Simulation summary

O vacancy with added F near the amorphous HfO2/amorphous SiO2 interface, within non-crystalline HfO2, 2.7 Å from interface no. 1; HISS (remark: one site in one model; a metastable level in HSE06; the glass itself may hold the carrier; the same calculation in HSE06 missed its lab check); +1/0 trap level above the valence band edge of amorphous HfO2: 5.52 eV
W (Im-3m), chromium atoms randomly occupying tungsten lattice sites, concentration of 25.0 per 100 host sites; DFT (PBEsol); density of states at the Fermi level: 0.57 states/(eV atom)
the transition state of the gas-phase protolysis MoHCp2(OH) + H2O → MoCp2(OH)2 + H2, singlet path; ωB97X-D3(BJ); magnitude of ν_imag: 1166 cm-1; additional inter-reactant Mo–H bond distance: 1.89 Å; Mayer bond order of the extra molybdenum–hydrogen bond connecting the two reactant fragments: 0.23; overall charge on the first reactant's atoms by Hirshfeld (stockholder) partitioning: 0.08 e
Al2Sc (Fd-3m), freestanding 0.69-nm-thick (100)-oriented thin film, 7 atomic layers, Al-terminated on both faces, 300 K, current along the less conductive in-plane <110> axis; RPBE on rescaled r2SCAN geometries (remark: not checked against measurements; the relaxation wasn't fully converged; functionals differ widely on its moments); G_ball/W (ΔEF = -0.2 eV): 4.10 G₀/nm; G_ball/W (ΔEF = -0.1 eV): 3.79 G₀/nm; G_ball/W (ΔEF = +0.1 eV): 3.23 G₀/nm; G_ball/W (ΔEF = +0.2 eV): 3.00 G₀/nm
amorphous In-Zn oxide (In:Zn = 1:1), O atom (of a hydroxyl; neighbours Zn at 2.05 Å (which has 5 O), Zn at 2.05 Å (4 O); H at 0.974 Å; 0.97 Å from the defect) at interstitial H (charge -1; as a hydroxyl; nearest metals Zn at 2.5 Å, Zn at 2.7 Å, In at 2.8 Å, In at 2.8 Å and In at 3.0 Å); HSE06 on r2SCAN geometries (remark: such values missed their lab check; a learned potential made the glass; it may ionize in a larger cell; metals trap two of the electrons, and in HSE06 such forms are almost never as stable as charge +1); oxygen-17 quadrupolar coupling C_Q: -6.43 MHz; EFG asymmetry parameter η: 0.28
RuAl (Pm-3m), substitutional-interstitial Ti-C pair (Ti on the Al site), CsCl prototype, 108-site supercell, pair distance 4.52 Å, 1 common host neighbour, C coordinated by 2 Al and 4 Ru; r2SCAN meta-GGA; shortest carbon-aluminum distance: 1.92 Å
amorphous oxide of In and Zn in the atomic ratio 1:2, O atom (bonded to 2 In and 2 Zn; 2.64 Å from the defect) at interstitial H (charge -1; as H on metal; nearest metals In at 1.8 Å, Zn at 1.9 Å, Zn at 2.1 Å, In at 2.9 Å and In at 2.9 Å); r2SCAN meta-GGA (remark: not checked against measurements; a learned potential made the glass; usually not the lowest form at this charge; without the cell's charged background, about 0.2 eV higher per unit of positive charge; with the core hole its sign may differ); initial-state O 1s core-level shift (CLS) from the mean O binding energy in the defect-free film: -0.12 eV; defect-induced initial-state shift in the O 1s binding energy of the same atom: -0.49 eV
uncovered (110) face of tantalum, surface Ta atom (bonded to H and 10 Ta, and to O of the adsorbate; 0.1 Å above the adsorbate-free surface's top heavy atom) beside reacted iPrOH (split into C3H7O (on Ta) and H (on Ta)), adsorbed at an areal density of 0.81/nm²; PBEsol ΔSCF on r2SCAN+rVV10 geometries (remark: other products may be lower); binding energy of the Ta 4f7/2 photoemission line (zero at the Fermi level, calibrated using one measured line): 22.21 eV; Ta 4f7/2 core-level shift with respect to the substrate line: 0.65 eV
β-Si3N4(0001) (NH2: 6.0 nm⁻², NH: 6.0 nm⁻²), band of the scissor of CH2 bonded to two C (2 modes per cell) at the reacting site after the step Ru(chd)(CO)3 → Ru(chd)(CO)2* + CO (chd = 1,3-cyclohexadiene), A_cell = 1.5 nm²; r2SCAN+rVV10 (remark: not checked against measurements; the product may have lower forms); IIR per cell (E ⊥ surface): 1.3 km/mol
wurtzite AlN (P63mc), Hf on Al's site next to Zr on Al's site, charge +1, spin 1/2, about C1 symmetry, nucleus: Zr with 4 N at 2.04 to 2.10 Å, part of the defect and with the most spin; PBEsol on HSE06 geometries (remark: hardly checked against measurements for such a metal; much of the isotropic part may be the PAW potential's error; the isotropic part is numerically unsure by about 3 MHz; the orbital term is left out, and may be large; the isotropic part lacks core polarization); ⁹¹Zr isotropic hyperfine coupling constant: -12.8 MHz
hydroxylated (111) surface of bixbyite-type Y2O3, bearing 3.1 bridging OH groups per square nanometre, reaction O-H* + O-Y(C5H5)2* → (O)2Y(C5H5)* + CpH (later ligand exchange; following O-H* + YCp3 → O-Y(C5H5)2* + CpH; the grafted Y is bonded to one O and one OH of the surface), lateral cell area of 1.94 nm²; rev-vdW-DF2//r2SCAN+rVV10 (remark: not checked against measurements; includes a rearrangement after desorption); E_des of the gaseous product: -0.19 eV
Si(111), with one OH on each top Si atom, band of the O-H stretch of OH bonded to Si (5 modes per cell) at the reacting site before the step O-H* + MoO2Cl2 → O-MoO2Cl* + HCl, 1.2 nm² cell; DFT (PBEsol) (remark: an idealized termination); mean bond length ⟨r⟩ of the stretching bonds: 0.975 Å
product complex of the gas-phase ligand exchange Ir(hfac)(CO)2 + SiH2Cl2 → IrCl(CO)2 + SiH2ClOC(CF3)(CHC(CF3)(O)), singlet; hfac: hexafluoroacetylacetonate; ωB97X-D3(BJ); scissile Ir–O bond distance: 3.81 Å; MBO(Ir–O) for the bond broken during the reaction: 0.00; scissile Si–Cl bond distance: 2.71 Å; MBO(Si–Cl) for the bond broken during the reaction: 0.33; Ir-Cl internuclear distance for the bond formed in going from reactants to products: 2.36 Å; MBO of the Ir–Cl bond that forms in the reaction: 0.55
gaseous BMe2(CH2Ph), name: (benzyl)dimethylborane; ωB97M-V//ωB97X-D3(BJ) (remark: the ion is at best metastable); proportion of C 2p character in the extra electron's orbital at the rearranged anion geometry: 77 %; proportion of B 2p character in the extra electron's orbital at the rearranged anion geometry: 11 %; part of the additional electron's orbital in the structurally rearranged anion not attributable to the isolated atoms' occupied shells: 6 %; RMS orbital radius r_rms of the additional electron in the rearranged negative ion: 2.4 Å
α-cristobalite SiO2(101) with 4.9 single silanols per nm², band of the C-C stretch of CH bonded to two C and Ru (the lower in wavenumber of 2 such; one mode per cell) at the reacting site before the step O-Ru(C5H5)* + HCOOH → O-Ru(O2CH)* + CpH (earlier: RuCp2 binds at O-H and loses Cp as CpH), 1.6 nm² cell; DFT (PBEsol); mean bond length ⟨r⟩ of the stretching bonds: 1.440 Å
Cr single atom on free-standing 1L 1H-MoS2 with an opposite-face S divacancy at minimum separation, at 4% biaxial tensile strain; HSE06+rVV10 on r2SCAN+rVV10 geometries (remark: the same calculation in r2SCAN+rVV10 missed its lab check); E_bind at the most favourable binding site, free-atom reference, positive when bound: 3.25 eV; saddle-point energy for permeation relative to the free atom: -1.40 eV; ΔE_min (ref. adatom on pristine sheet): -1.37 eV; ETS for penetration vs. adatom on the pristine sheet: 0.48 eV